Simulation summary

According to MACE-MPA-0 (machine-learned potential), Al2 In1 N5 Sc2 in R3̄m has a GH of 110.8 GPa, an aggregate Young's modulus Y (VRH) of 282.8 GPa, an elastic tensor component C11 of 394.7 GPa, an elastic tensor component C12 of 159.4 GPa, an elastic tensor component C13 of 99.94 GPa and an elastic tensor component C33 of 390.9 GPa.
At the SevenNet-l3i5+D3(BJ) (machine-learned potential) level, Mo2 S7 Se1 W2 in P3m1 shows a GH of 27.02 GPa, an aggregate Young's modulus Y (VRH) of 70.27 GPa, an elastic tensor component C11 of 190.9 GPa, an elastic tensor component C12 of 83.17 GPa, an elastic tensor component C13 of 14.43 GPa and an elastic tensor component C33 of 53.53 GPa.
According to PET-OMat-S (machine-learned potential), Cd3In in Pm-3m (on the lattice of Ag3In) has a GH of 25.77 GPa, an aggregate Young's modulus Y (VRH) of 72.62 GPa, an elastic tensor component C11 of 174.3 GPa, an elastic tensor component C12 of 112.2 GPa, an elastic tensor component C44 of 22.76 GPa and a νH of 0.409.
At the r2SCAN level, WN2 in P63/mmc shows a GH of 240.9 GPa, an aggregate Young's modulus Y (VRH) of 598.5 GPa, an elastic tensor component C11 of 618.6 GPa, an elastic tensor component C12 of 207.4 GPa and an elastic tensor component C13 of 220.5 GPa.
According to PET-OMat-S (machine-learned potential), NiRh2Al5 in Pmm2 has a GH of 60.42 GPa and an aggregate Young's modulus Y (VRH) of 157.3 GPa.
According to SevenNet-0 (machine-learned potential), Cu1 O2 Zn1 in P3m1 has a GH of 24.15 GPa, an aggregate Young's modulus Y (VRH) of 68.06 GPa, an elastic tensor component C11 of 165.4 GPa, an elastic tensor component C12 of 122.0 GPa, an elastic tensor component C13 of 97.38 GPa and an elastic tensor component C33 of 164.7 GPa.
At the MACE-MPA-0 (machine-learned potential) level, Li2 O2 Pb1 in P2₁2₁2₁ shows a GH of 20.49 GPa, an aggregate Young's modulus Y (VRH) of 49.62 GPa, a νH of 0.211, a polycrystalline P-wave velocity of 3.084 km/s, an isotropic aggregate VS of 1.867 km/s and a Debye temperature (elastic) of 253.1 K.
At the SevenNet-0 (machine-learned potential) level, B4 C4 Mg1 Pb1 in P2/m shows a GH of 47.74 GPa, an aggregate Young's modulus Y (VRH) of 128.7 GPa, a νH of 0.348, a polycrystalline P-wave velocity of 6.663 km/s, an isotropic aggregate VS of 3.214 km/s and a Debye temperature (elastic) of 475.1 K.
At the EAM (force field) level, Co2 Fe1 Ni1 in P4/mmm shows a GH of 57.15 GPa, an aggregate Young's modulus Y (VRH) of 153.3 GPa, an elastic tensor component C11 of 191.9 GPa, an elastic tensor component C12 of 145.0 GPa, an elastic tensor component C13 of 146.7 GPa and an elastic tensor component C33 of 190.3 GPa.
At the SevenNet-0 (machine-learned potential) level, Ag1 Cu2 Sn1 in Amm2 shows a GH of 17.64 GPa, an aggregate Young's modulus Y (VRH) of 49.92 GPa, a νH of 0.415, a polycrystalline P-wave velocity of 3.653 km/s, an isotropic aggregate VS of 1.394 km/s and a Debye temperature (elastic) of 186.2 K.
According to PET-MAD-S 1.6 (machine-learned potential), Ag2 F1 I1 in R3̄m (remark: doubtful: it relaxed to a cell whose proportions differ from the given one's by over 8%) has a GH of 9.63 GPa, an aggregate Young's modulus Y (VRH) of 27.15 GPa, an elastic tensor component C11 of 76.99 GPa, an elastic tensor component C12 of 57.87 GPa, an elastic tensor component C13 of 44.29 GPa and an elastic tensor component C33 of 45.09 GPa.
According to PBEsol, YSc2InN4 in I4/mmm has a GH of 122.0 GPa, an aggregate Young's modulus Y (VRH) of 301.4 GPa, an elastic tensor component C11 of 341.3 GPa, an elastic tensor component C12 of 100.7 GPa and an elastic tensor component C13 of 120.8 GPa.
According to MACE-MPA-0 (machine-learned potential), Cd1 O6 Si2 Zn1 in R3 has a GH of 54.84 GPa, an aggregate Young's modulus Y (VRH) of 140.1 GPa, an elastic tensor component C11 of 337.1 GPa, an elastic tensor component C12 of 132.3 GPa, an elastic tensor component C13 of 36.78 GPa and an elastic tensor component C33 of 91.14 GPa.
At the MACE-MPA-0 (machine-learned potential) level, Hf2MoWSi8 in C222 shows a GH of 108.3 GPa, an aggregate Young's modulus Y (VRH) of 272.1 GPa, a νH of 0.256, a polycrystalline P-wave velocity of 6.412 km/s, an isotropic aggregate VS of 3.671 km/s and a Debye temperature (elastic) of 494.2 K.
According to SevenNet-0+D3(BJ) (machine-learned potential), Ba3 Hf2 O9 Zr1 in P3̄m1 has a GH of 97.78 GPa, an aggregate Young's modulus Y (VRH) of 245.0 GPa, an elastic tensor component C11 of 291.8 GPa, an elastic tensor component C12 of 98.04 GPa, an elastic tensor component C13 of 105.8 GPa and an elastic tensor component C33 of 283.8 GPa.
At the SevenNet-0 (machine-learned potential) level, Cu2NiSn in Amm2 shows a GH of 27.82 GPa and an aggregate Young's modulus Y (VRH) of 78.20 GPa.